| Compound | System | Method | Remark | C_Q (e²qQ/h) of ⁷¹Ga [MHz] | Asymmetry parameter of the nuclear quadrupole interaction |
|---|---|---|---|---|---|
| a-InGaZnO₄ (cooling rate 270 K/ps) | Ga atom (neighbours O at 1.83, 1.86 and 1.93 Å; H at 1.59 Å; nearest metal Ga at 3.12 Å; 1.59 Å from the defect) at an O vacancy holding one H (charge +1; as H on metal; the missing O was bonded to 2 In, 1 Ga and 1 Zn; nearest metals Ga at 1.8 Å, Zn at 2.2 Å, In at 2.6 Å, In at 2.8 Å and Ga at 3.3 Å) | r²SCAN | such values missed their lab check; a learned potential made the glass | 19.1 | 0.31 |